{"formula": "spinel ZnGa2O4", "sg": "Fd-3m", "xc": "DFT (PBE)", "cell volume per atom [Å³/atom]": 11}
{"formula": "InGa2AlP4", "sg": "Cm", "case": "(010) surface, 5.9 Å film", "xc": "PBE0@PBE", "calculated bandgap [eV]": 1.9}
{"formula": "monoclinic Sn3Ge2SiN8", "sg": "Pm, no. 6", "xc": "DFT (PBEsol)", "remark": "doubtful", "ε(0)": 15}
{"formula": "trigonal ordered GaTe0.25Se0.75", "sg": "P3m1, no. 156", "case": "Zn(Ga) defect (site 2 of 4), 1 in 16", "xc": "DFT-LDA", "remark": "doubtful: it includes the strain energy of another functional's geometry", "energy of substitution [eV]": 0.5}
{"formula": "C49 TiSi2", "sg": "Cmcm", "case": "(001) surface, 3.6 Å film", "xc": "r2SCAN meta-GGA", "remark": "doubtful", "D(E) averaged from about 0.2 eV below to about 0.2 eV above EF [states/eV per atom]": 0.614}
{"formula": "(100)-oriented tetragonal gallium aluminum phosphide GaAl2P3 surface", "sg": "I-4m2, no. 119", "case": "5.8 Å film", "xc": "PBE+D3", "remark": "doubtful: it includes the strain energy of another functional's geometry", "surface energy γ [J m⁻²]": 1.1}
{"formula": "orthorhombic tantalum niobium nitride TaNb5N6", "sg": "Pmm2, no. 25", "xc": "DFT (PBEsol)", "length of lattice vector a [Å]": 2.930, "unit-cell parameter b [Å]": 8.563, "c-axis length [Å]": 5.073}
{"formula": "tetragonal intermetallic Ru2CoCuAl8", "sg": "P4/mmm, no. 123", "xc": "DFT (PBE)", "remark": "doubtful: the cell and its end members may not have kept one structure", "enthalpy of mixing ΔH_mix from the I422 end members RuCuAl4 and RuCoAl4 [meV/atom]": -6.615}